Task: estimate the DFT (PBEsol) result for monoclinic ZnSnO$_2$ (Pm).
Answer: theoretical E$_{gap}$ 0.69 eV

Q: What does GW (G₀W₀@LDA) give for AgCuO (Cmme) (+3.6% uniaxial strain along [001]) (remark: doubtful: the step to a band edge, which was taken from another method's bands, may not hold here)?
A: The theoretical E$_{gap}$ is 0.91 eV.

Task: estimate the PBE0@PBE result for orthorhombic ordered AlP$_{0.25}$As$_{0.75}$ (Amm2).
Answer: theoretical E$_{gap}$ 2.59 eV

Task: estimate the r2SCAN meta-GGA result for rhombohedral ordered In$_{0.5}$Al$_{0.5}$GaO$_3$ (R3).
Answer: theoretical E$_{gap}$ 3.39 eV